First-principles data

Crystal & Case & Method & Remark & Principal component of A(¹⁷O) with the smallest absolute value [MHz] & Intermediate-magnitude principal value of the ¹⁷O hyperfine tensor [MHz] & ¹⁷O principal hyperfine coupling constant (largest in magnitude) [MHz] & Core-polarization contribution to the ¹⁷O isotropic hyperfine coupling constant [MHz] \\
\hline
m-ZrO$_{2}$ & Sc–Ge complex ($\mathrm{Sc_{Zr}}$–$\mathrm{Ge_{Zr}}$), charge 0, spin 1/2, about C1 symmetry, nucleus: O with 1 Ge at 1.86 Å and 1 Zr at 2.17 Å, with the most spin & HSE06 & a lower, rearranged state exists & 34.4 & 36.2 & -234 & 77.7 \\
m-HfO$_{2}$ & N–Ca complex ($\mathrm{N_{O}}$–$\mathrm{Ca_{Hf}}$), charge 0, spin 1/2, on the O site with 3 Hf at a mean 2.08 Å, about C1 symmetry, nucleus: O with 3 Hf at 2.05 to 2.12 Å, 2.53 Å from the atom with the most spin & HSE06 & - & -2.06 & -2.32 & -17.8 & 3.99 \\
alpha-Al$_{2}$O$_{3}$ & Zr–C complex ($\mathrm{Zr_{Al}}$–$\mathrm{C_{Al}}$), charge -1, spin 1/2, about C1 symmetry, nucleus: O with 3 Al at 1.76 to 1.84 Å, 2.49 Å from the atom with the most spin & HSE06 & this charge is never the stable one & -33.2 & -33.2 & -54.8 & 5.13 \\